Computed values

SevenNet-l3i5+D3(BJ) (machine-learned potential) run on Bi4As2S3 (P-3m1, no. 164), neutral S vacancy (3-fold site), 36-atom cell, from the pure elements finished: defect formation energy = 1.3 eV
r2SCAN+D3(BJ) run on Hf3TaS4Se4 (Cm, no. 8) finished: length of lattice vector a = 25.11 angstrom, cell length b = 3.613 angstrom, c lattice constant = 6.274 angstrom
SG4 run on pyrite-type PbO2 (Pa-3, no. 205), (110) surface plane, 5.7 Å film finished: calculated energy gap = 0.1 eV [measured: bulk PbO2 (β, P42/mnm): optical gap 1.7 eV]
SevenNet-0 (machine-learned potential) run on KCrSeTe (R3m, no. 160) finished: VRH shear modulus G = 17.81 GPa, Hill Young's modulus EH = 46.25 GPa, elastic stiffness c11 = 64.75 GPa, elastic stiffness c12 = 29.78 GPa, elastic stiffness c13 = 23.01 GPa, elastic stiffness c33 = 63.56 GPa
BEEF-vdW run on Ca2RuIr3Si4 (P-4m2, no. 115), La-for-Ca substitution, 1 in 8 (remark: doubtful: it includes the strain energy of another functional's geometry) finished: substitution energy E_sub = -0.8 eV
DFT-PBEsol run on KAgC2 (P4/mmm), (110) surface, 12.0 Å film finished: surface energy per unit area = 0.2 J/m^2
DFT-r2SCAN run on LaCu2F6 (C2/m, no. 12), (110) surface plane, 11.1 Å film finished: ⟨dNN⟩ = 2.032 angstrom, extent of the slab's atomic coordinates along the surface normal = 9.975 angstrom, minimum atomic pair distance r_min = 1.917 angstrom
OFR2 run on ZrPd2Ag (P4/mmm, no. 123) finished: N(E) within ~0.4 eV of EF = 0.423 states/eV per atom
DFT-r2SCAN run on VGe2 (P6222, no. 180), (11-20) surface plane, 4.0 Å film finished: ⟨dNN⟩ = 2.474 angstrom, extent of the slab's atomic coordinates along the surface normal = 2.573 angstrom, minimum atomic pair distance r_min = 2.316 angstrom
mBEEF run on BaRhO6I (P312), (11-20) surface, 10.5 Å film finished: CBM depth below vacuum = 4.7 eV
DFT-PBEsol run on Mn4AlC2As (P-6m2, no. 187), (11-20) surface plane, 4.4 Å film finished: magnetic moment per atom = 1.1 Bohr magnetons per atom
PBEsol+DMFT run on bcc Cr, substitutional Sb dopant, 1 in 32 finished: largest paramagnetic-state d-shell local moment at long times = 0.148 μB, largest equal-time local magnetic moment of any d shell = 1.957 μB